HSE06 gives nitrogen incorporated on the oxygen sublattice in orthorhombic O8Sn3Ti [Immm, #71] (4h site at (0, 0.2, 0.5)) a (3+/2+) CTL above the VBM of 0.51 eV, a (3+/2+) CTL below the CBM of 3.27 eV, a (0/1−) CTL above the VBM of 2.24 eV and a (0/1−) CTL below the CBM of 1.54 eV.